{"compound": "La4Si2AsO8Cl", "space_group": "P21/m", "method": "hybrid DFT (HSE06)", "calculated band gap [eV]": 3.16}
{"compound": "Al2S3", "space_group": "R-3c", "method": "hybrid DFT (HSE06)", "complexity factor of the holes in HSE06": 5.4, "hole mass in HSE06, in the lightest direction [mₑ]": 0.82, "hole mass in HSE06, in the heaviest direction [mₑ]": 1.09, "least vertical distance from the holes' band to the next, near its edge, in HSE06 [eV]": 0.04, "assured complexity factor of the holes in HSE06": 5.4, "assured density-of-states mass of the holes in HSE06 [mₑ]": 2.73}
{"compound": "NbHf3C4", "space_group": "Pm-3m", "method": "DFT (r2SCAN)", "bulk modulus [GPa]": 263}
{"compound": "Au3Cu5Te", "space_group": "Cmcm", "system": "(010) face", "method": "the study of adsorption in HSE06+D4 (starting from r²SCAN's structures)", "adsorption energy of H by HSE06+D4 [eV]": 0.24, "adsorption energy of CO by HSE06+D4 [eV]": -0.12, "adsorption energy of H less that of CO by HSE06+D4 [eV]": 0.36}
{"compound": "ZrMg2O4", "space_group": "C2/m", "method": "DFT (r2SCAN)", "net moment [μB per atom]": 0.00}
{"compound": "TiSc3C2", "space_group": "R-3m", "method": "DFT (r2SCAN)", "volume [Å³ per atom]": 16.5}
{"compound": "Ga6Ca5O14", "space_group": "Cc", "method": "DFT (r2SCAN)", "volume [Å³ per atom]": 12.6}
{"compound": "CsBa3ON6F3", "space_group": "C2/m", "method": "r²SCAN+rVV10", "volume [Å³ per atom]": 19.4}